Calculated properties

According to PBEsol on HSE06 geometries, the F–N complex (F<sub>i</sub>–N<sub>O</sub>) in low quartz (SiO<sub>2</sub>) (charge -1, spin 1/2, about C1 symmetry, nucleus: N with 2 Si at 1.69 to 1.73 Å, part of the defect and with the most spin) has an a<sub>iso</sub>(¹⁴N) of 20.9 MHz, an axial part b of the ¹⁴N hyperfine interaction (A∥ = a<sub>iso</sub> + 2b) of 37.1 MHz, a C<sub>Q</sub>(¹⁴N) of 4.71 MHz and a Voronoi atomic spin population ρ of 0.787 electrons.